{"compound": "Hf substituting for Al at the 180° domain wall on (10-10) in wurtzite AlN", "system": "IDB*-type inversion domain wall (zigzag), defect in the +1 charge state, areal defect density 1/93 Å⁻², flat-wall migration", "method": "r2SCAN on r2SCAN+rVV10 geometries", "remark": "not checked against measurements", "intrinsic domain-wall motion barrier (no defect) for the same wall area [eV]": 3.110}
{"compound": "W-for-Ti substitution at the (100) 180° domain wall of tetragonal PbTiO3", "system": "a, b lattice-matched to SrTiO3, defect charge +2 e, position (0.5, 0.5, 0.5) in fractions of the non-polar parent unit cell, 1 defect/65 Å² of domain wall, wall constrained to stay flat while moving", "method": "HSE06 on r2SCAN+rVV10 geometries", "remark": "not checked against measurements; may not be converged with the cell's length", "intrinsic domain-wall motion barrier (no defect) for the same wall area [eV]": 0.402}
{"compound": "Sc impurity replacing Zr at the 180° DW on (010) in the polar o-phase (Pca2_1) of ZrO2", "system": "defect of charge -1 at (0, 0, 0) in paraelectric parent coordinates, one per 54 Å² of wall, tetragonal pattern unreversed, polar layers unshifted, oxygen staying within its cation tetrahedron as the wall advances", "method": "PBEsol on r2SCAN+rVV10 geometries", "remark": "not checked against measurements", "intrinsic domain-wall motion barrier (no defect) for the same wall area [eV]": 0.098}
{"compound": "wurtzite ZnO, 180° DW, (21-30) wall plane, V_O at the wall", "system": "IDB* wall with one kink per 2.5 unit cells, moving by kink propagation, q = +2, wall area per defect 89 Å²", "method": "r2SCAN on r2SCAN+rVV10 geometries", "remark": "not checked against measurements", "intrinsic domain-wall motion barrier (no defect) for the same wall area [eV]": 0.486}
{"compound": "lanthanum on the hafnium sublattice at the 90-degree head-to-tail (011) domain wall in Pca21-phase Hf0.5Zr0.5O2", "system": "a twin that exchanges b and c, by the operation (a,c,b), cations ordered in planes that alternate along a, charge -1, defect at (0, 0, 0) of the non-polar parent's cell, one defect per 75 Å² of wall, wall moving with oxygen staying in its cation tetrahedron", "method": "r2SCAN on r2SCAN+rVV10 geometries", "remark": "not checked against measurements", "intrinsic domain-wall motion barrier (no defect) for the same wall area [eV]": 0.054}
{"compound": "Mg substituting for Al at the 180° domain wall on (10-10) in wurtzite AlN", "system": "IDB*-type zigzag wall, -2% biaxial c-plane strain, defect charge -1, wall area per defect 92 Å², migration under a flat-wall constraint", "method": "HSE06 on r2SCAN+rVV10 geometries", "remark": "not checked against measurements", "intrinsic domain-wall motion barrier (no defect) for the same wall area [eV]": 3.769}
{"compound": "wurtzite GaN, 180° DW, (10-10) wall plane, V_N at the wall", "system": "IDB*-type inversion domain wall (zigzag), defect in the +1 charge state, areal defect density 1/99 Å⁻², flat-wall migration", "method": "PBEsol on r2SCAN+rVV10 geometries", "remark": "not checked against measurements", "intrinsic domain-wall motion barrier (no defect) for the same wall area [eV]": 3.305}
{"compound": "W in place of Hf at the 180° domain wall on (010) in polar orthorhombic (Pca21) HfO2", "system": "with the tetragonal pattern kept and the polar layers in register, charge +2, defect at (0, 0, 0) of the non-polar parent's cell, one defect per 53 Å² of wall, wall moving with oxygen staying in its cation tetrahedron", "method": "r2SCAN+rVV10", "remark": "not checked against measurements", "intrinsic domain-wall motion barrier (no defect) for the same wall area [eV]": 0.264}
{"compound": "N-bound H⁺ at the 180° (21-30) DW in wz-AlN", "system": "IDB* wall with one kink per 2.5 unit cells, moving by kink propagation, q = +1, wall area per defect 82 Å²", "method": "LDA on r2SCAN+rVV10 geometries", "remark": "not checked against measurements", "intrinsic domain-wall motion barrier (no defect) for the same wall area [eV]": 0.976}
{"compound": "Sc substituting for Al paired with O substituting for N at the 180° domain wall on (11-20) in wurtzite AlN", "system": "armchair IDB, pair at (0.333, 0.667, 0) and (-0.333, 0.333, 0) of nonpolar parent cell, total charge +1, DW area 107 Å²/pair, moving DW kept flat", "method": "r2SCAN on r2SCAN+rVV10 geometries", "remark": "not checked against measurements", "intrinsic domain-wall motion barrier (no defect) for the same wall area [eV]": 2.048}
{"compound": "Y in place of Hf paired with a vacancy of O at the 180° domain wall on (010) in polar orthorhombic (Pca21) Hf0.5Zr0.5O2", "system": "with the tetragonal pattern reversed and the polar layers in register, which is locally Pbca, cations ordered in planes that alternate along c, charge +1, defect at (0, 0, 0) and (0.25, -0.25, 0.25) of the non-polar parent's cell, 3-fold O site, one defect per 53 Å² of wall, wall moving with oxygen crossing the cation plane", "method": "r2SCAN on r2SCAN+rVV10 geometries", "remark": "not checked against measurements", "intrinsic domain-wall motion barrier (no defect) for the same wall area [eV]": 0.774}
{"compound": "H in place of O at the 180° domain wall on (010) in polar orthorhombic (Pca21) HfO2", "system": "with the tetragonal pattern reversed and the polar layers in register, which is locally Pbca, charge +1, defect at (0.25, 0.25, 0.25) of the non-polar parent's cell, 4-fold O site, one defect per 53 Å² of wall, wall moving with oxygen crossing the cation plane", "method": "LDA on r2SCAN+rVV10 geometries", "remark": "not checked against measurements", "intrinsic domain-wall motion barrier (no defect) for the same wall area [eV]": 0.840}
{"compound": "Y impurity replacing Zr at the 180° DW on (100) in the polar o-phase (Pca2_1) of ZrO2", "system": "with the tetragonal pattern reversed and the polar layers in register, charge -1, defect at (0, 0, 0) of the non-polar parent's cell, one defect per 51 Å² of wall, wall moving with oxygen crossing the cation plane", "method": "PBEsol on r2SCAN+rVV10 geometries", "remark": "not checked against measurements", "intrinsic domain-wall motion barrier (no defect) for the same wall area [eV]": 0.086}
{"compound": "O-bound H⁺ at the 180° (11-20) DW in wz-ZnO", "system": "armchair inversion domain boundary, supercell charge +1, wall cross-section 116 Å² per defect, wall advancing without bending", "method": "r2SCAN+rVV10", "remark": "not checked against measurements", "intrinsic domain-wall motion barrier (no defect) for the same wall area [eV]": 0.975}
{"compound": "wurtzite AlN with a V_Al–O_N pair at the 180° (10-10) domain boundary", "system": "zigzag-type IDB*, q = -2, defect coordinates (0.333, 0.667, 0) and (0.333, 0.667, -0.5) referred to the non-polar parent structure, defect coverage of one per 93 Å² of wall, planar wall displacement", "method": "PBEsol on r2SCAN+rVV10 geometries", "remark": "not checked against measurements", "intrinsic domain-wall motion barrier (no defect) for the same wall area [eV]": 2.868}
{"compound": "N impurity replacing O at the 180° DW on (100) in the polar o-phase (Pca2_1) of HfO2", "system": "tetragonal mode in phase across the wall, in-register polar layers, -1 charge state, defect position (0.25, 0.25, 0.25) in nonpolar parent cell units, O site of coordination number 4, one defect every 51 Å² of wall, non-crossing wall motion (O within its cation tetrahedron)", "method": "LDA on r2SCAN+rVV10 geometries", "remark": "not checked against measurements; depends on the cell's width", "intrinsic domain-wall motion barrier (no defect) for the same wall area [eV]": 0.316}
{"compound": "V_O at the 180° (010) domain wall in orthorhombic Pca2_1 HfO2", "system": "tetragonal mode in phase across the wall, in-register polar layers, +2 charge state, defect position (0.25, 0.75, 0.25) in nonpolar parent cell units, O site of coordination number 3, one defect every 106 Å² of wall, non-crossing wall motion (O within its cation tetrahedron)", "method": "PBEsol on r2SCAN+rVV10 geometries", "remark": "not checked against measurements", "intrinsic domain-wall motion barrier (no defect) for the same wall area [eV]": 0.463}
{"compound": "La impurity replacing Zr at the 180° DW on (010) in the polar o-phase (Pca2_1) of ZrO2", "system": "defect of charge -1 at (0, 0, 0) in paraelectric parent coordinates, one per 54 Å² of wall, tetragonal pattern unreversed, polar layers unshifted, oxygen staying within its cation tetrahedron as the wall advances", "method": "LDA on r2SCAN+rVV10 geometries", "remark": "not checked against measurements", "intrinsic domain-wall motion barrier (no defect) for the same wall area [eV]": 0.174}
{"compound": "La impurity replacing Hf at the 180° DW on (100) in the polar o-phase (Pca2_1) of HfO2", "system": "with the tetragonal pattern reversed and the polar layers in register, charge -1, defect at (0, 0, 0) of the non-polar parent's cell, one defect per 51 Å² of wall, wall moving with oxygen crossing the cation plane", "method": "PBEsol on r2SCAN+rVV10 geometries", "remark": "not checked against measurements", "intrinsic domain-wall motion barrier (no defect) for the same wall area [eV]": 0.103}
{"compound": "Co in place of Zn at the 180° domain wall on (21-30) in wurtzite ZnO", "system": "an IDB* with a kink every 2½ cells, whose step moves those kinks, charge 0, one defect per 89 Å² of wall", "method": "PBEsol on r2SCAN+rVV10 geometries", "remark": "not checked against measurements", "intrinsic domain-wall motion barrier (no defect) for the same wall area [eV]": 0.482}
{"compound": "Y in place of Hf paired with a vacancy of O at the 180° domain wall on (010) in polar orthorhombic (Pca21) HfO2", "system": "with the tetragonal pattern kept and the polar layers in register, charge +1, defect at (0, 0, 0) and (-0.25, -0.25, 0.25) of the non-polar parent's cell, 3-fold O site, one defect per 53 Å² of wall, wall moving with oxygen staying in its cation tetrahedron", "method": "LDA on r2SCAN+rVV10 geometries", "remark": "not checked against measurements", "intrinsic domain-wall motion barrier (no defect) for the same wall area [eV]": 0.191}
{"compound": "Bi-for-Ba substitution at the (100) 180° domain wall of tetragonal BaTiO3", "system": "a, b lattice-matched to SrTiO3, defect charge +1 e, position (0, 0, 0) in fractions of the non-polar parent unit cell, 1 defect/65 Å² of domain wall, wall constrained to stay flat while moving", "method": "r2SCAN on r2SCAN+rVV10 geometries", "remark": "not checked against measurements", "intrinsic domain-wall motion barrier (no defect) for the same wall area [eV]": 0.312}
{"compound": "niobium substituted for titanium at the head-to-tail 90° (101) domain boundary in tetragonal PbTiO3", "system": "charge: +1, defect position (nonpolar parent cell): (0.5, 0.5, 0.5), domain-wall area per defect: 89 Å²", "method": "r2SCAN+rVV10", "remark": "not checked against measurements; a lower bound", "intrinsic domain-wall motion barrier (no defect) for the same wall area [eV]": 0.043}
{"compound": "proton bound to O at the 180° domain wall on (100) in tetragonal BaTiO3", "system": "a, b lattice-matched to SrTiO3, defect charge +1 e, position (0, 0.5, 0.5) in fractions of the non-polar parent unit cell, 1 defect/65 Å² of domain wall, wall constrained to stay flat while moving", "method": "LDA on r2SCAN+rVV10 geometries", "remark": "not checked against measurements; may not be converged with the cell's length", "intrinsic domain-wall motion barrier (no defect) for the same wall area [eV]": 0.350}
{"compound": "Al in place of Hf at the head-to-tail 90° domain wall on (011) in polar orthorhombic (Pca21) Hf0.5Zr0.5O2", "system": "a twin that exchanges b and c, by the operation (a,c,b), cations ordered in planes that alternate along a, charge -1, defect at (0, 0, 0) of the non-polar parent's cell, one defect per 75 Å² of wall, wall moving with oxygen staying in its cation tetrahedron", "method": "PBEsol on r2SCAN+rVV10 geometries", "remark": "not checked against measurements", "intrinsic domain-wall motion barrier (no defect) for the same wall area [eV]": 0.068}
{"compound": "paired Sc_Al and V_N at the 180° DW on (10-10) in wz-AlN", "system": "zigzag-type IDB*, q = +1, defect coordinates (0.333, 0.667, 0) and (0.667, 0.333, 0) referred to the non-polar parent structure, defect coverage of one per 93 Å² of wall, planar wall displacement", "method": "PBEsol on r2SCAN+rVV10 geometries", "remark": "not checked against measurements", "intrinsic domain-wall motion barrier (no defect) for the same wall area [eV]": 2.868}
{"compound": "Al in place of Zr paired with a vacancy of O at the 180° domain wall on (010) in polar orthorhombic (Pca21) ZrO2", "system": "with the tetragonal pattern kept and the polar layers in register, charge +1, defect at (0, 0, 0) and (-0.25, -0.25, 0.25) of the non-polar parent's cell, 3-fold O site, one defect per 54 Å² of wall, wall moving with oxygen staying in its cation tetrahedron", "method": "r2SCAN+rVV10", "remark": "not checked against measurements", "intrinsic domain-wall motion barrier (no defect) for the same wall area [eV]": 0.096}
{"compound": "Sc in place of Ga paired with a vacancy of N at the 180° domain wall on (10-10) in wurtzite GaN", "system": "the zigzag inversion boundary IDB*, charge +1, defect at (0.333, 0.667, 0) and (0.333, 0.667, -0.5) of the non-polar parent's cell, one defect per 99 Å² of wall, wall moving held flat", "method": "PBEsol on r2SCAN+rVV10 geometries", "remark": "not checked against measurements", "intrinsic domain-wall motion barrier (no defect) for the same wall area [eV]": 3.305}
{"compound": "wurtzite AlN, 180° DW, (21-30) wall plane, V_N at the wall", "system": "IDB* wall with one kink per 2.5 unit cells, moving by kink propagation, q = +3, wall area per defect 82 Å²", "method": "r2SCAN+rVV10", "remark": "not checked against measurements", "intrinsic domain-wall motion barrier (no defect) for the same wall area [eV]": 1.025}
{"compound": "Zr in place of Al at the 180° domain wall on (21-30) in wurtzite AlN", "system": "an IDB* with a kink every 2½ cells, whose step moves those kinks, charge +1, one defect per 82 Å² of wall", "method": "HSE06 on r2SCAN+rVV10 geometries", "remark": "not checked against measurements", "intrinsic domain-wall motion barrier (no defect) for the same wall area [eV]": 1.011}
{"compound": "a vacancy of O at the head-to-tail 90° domain wall on (101) in tetragonal PbTiO3", "system": "charge +2, defect at (0.5, 0.5, 0) of the non-polar parent's cell, one defect per 89 Å² of wall", "method": "r2SCAN on r2SCAN+rVV10 geometries", "remark": "not checked against measurements; a lower bound", "intrinsic domain-wall motion barrier (no defect) for the same wall area [eV]": 0.047}
{"compound": "Be impurity replacing Hf at the 180° DW on (010) in the polar o-phase (Pca2_1) of Hf0.5Zr0.5O2", "system": "opposite sign of tetragonal distortion in the two domains, no polar-layer offset, local Pbca structure, cations layered along [001], defect of charge -2 at fractional coordinates (0, 0, 0) of the paraelectric parent, wall area 53 Å² per defect, oxygen crosses the cation plane as the wall moves", "method": "r2SCAN on r2SCAN+rVV10 geometries", "remark": "not checked against measurements", "intrinsic domain-wall motion barrier (no defect) for the same wall area [eV]": 0.774}